Simulation summary

| formula | symmetry | functional | remark | result |
|---|---|---|---|---|
| rhombohedral CsNS3 | R3m | PET-MAD-S 1.6 (machine-learned potential) | - | elastic constant C44 4.64 GPa; Voigt-Reuss-Hill Poisson ratio ν_VRH 0.261; longitudinal sound speed in the polycrystalline material 2.572 km s⁻¹; polycrystalline transverse sound velocity 1.463 km s⁻¹; elastic Debye temperature θD 157.1 K |
| trigonal KAgSiF6 | P312 | PET-MAD-S 1.6 (machine-learned potential) | - | elastic constant C44 13.34 GPa; Voigt-Reuss-Hill Poisson ratio ν_VRH 0.344; longitudinal sound speed in the polycrystalline material 3.643 km s⁻¹; polycrystalline transverse sound velocity 1.775 km s⁻¹; elastic Debye temperature θD 236.3 K |
| TiCuRhGa | F-43m | PET-OMAD-S (machine-learned potential) | - | elastic constant C44 74.47 GPa; Voigt-Reuss-Hill Poisson ratio ν_VRH 0.414 |
| tetragonal CaZrPt2Al | I-4m2 | PET-OMAD-S (machine-learned potential) | - | elastic constant C44 23.91 GPa; Voigt-Reuss-Hill Poisson ratio ν_VRH 0.400 |
| tetragonal Ti4PtPd | P4/mmm | PET-OMat-S (machine-learned potential) | - | elastic constant C44 79.53 GPa; Voigt-Reuss-Hill Poisson ratio ν_VRH 0.321; longitudinal sound speed in the polycrystalline material 5.074 km s⁻¹; polycrystalline transverse sound velocity 2.607 km s⁻¹; elastic Debye temperature θD 344.2 K |
| tetragonal GaVO4 | I4_1/a | PET-MAD-S 1.6 (machine-learned potential) | - | elastic constant C44 25.75 GPa; Voigt-Reuss-Hill Poisson ratio ν_VRH 0.245; longitudinal sound speed in the polycrystalline material 4.673 km s⁻¹; polycrystalline transverse sound velocity 2.716 km s⁻¹; elastic Debye temperature θD 388.3 K |
| tetragonal Li2InGaO4 | I-4 | MACE-MPA-0 (machine-learned potential) | - | elastic constant C44 64.61 GPa; Voigt-Reuss-Hill Poisson ratio ν_VRH 0.295; longitudinal sound speed in the polycrystalline material 5.539 km s⁻¹; polycrystalline transverse sound velocity 2.988 km s⁻¹; elastic Debye temperature θD 429.4 K |
| tetragonal Ti4AuAg | P4/mmm | EAM (force field) | doubtful: it relaxed to a cell whose proportions differ from the given one's by over 8% | elastic constant C44 45.24 GPa; Voigt-Reuss-Hill Poisson ratio ν_VRH 0.375; longitudinal sound speed in the polycrystalline material 4.307 km s⁻¹; polycrystalline transverse sound velocity 1.927 km s⁻¹; elastic Debye temperature θD 247.2 K |